We ran ωB97M-V//PBE0-D3(BJ) on the gas-phase reaction Ni(CO)3(NH3) → Ni(CO)2(NH3) + CO (remark: this method missed its lab check; unsure, as CCSD(T) disagrees) and found that its ΔG_rxn at 500 K and 1 bar is 12 kJ mol⁻¹ and its ΔG_rxn at 700 K and 1 bar is -21 kJ mol⁻¹.
When the gas-phase reaction WBr4 + NH3 → WBr3(NH2) + HBr is calculated with ωB97M-V//PBE0-D3(BJ) (remark: not checked against measurements), the ΔG_rxn at 500 K and 1 bar is 33 kJ mol⁻¹ and the ΔG_rxn at 700 K and 1 bar is 26 kJ mol⁻¹.